Simulation summary

Formula	Space group	Method	N(EF) including spin-orbit coupling [per eV per atom]
La4Bi2TeSe	P2/m, no. 10	r²SCAN+rVV10	0.46
Ca2IrInC	P4/mmm, no. 123	r2SCAN	0.23
Ba7Pt5	C2/m	r2SCAN	0.49
Ba2Bi3	Immm, no. 71	r²SCAN+rVV10	0.45
Sr2PtGa3	P63/mmc, no. 194	r2SCAN	0.30
Mg3Au2Al	Immm	r2SCAN	0.30
Mn3Sn	Fm-3m, no. 225	r2SCAN	0.68
Ta2RuAu	I4/mmm, no. 139	r2SCAN	0.68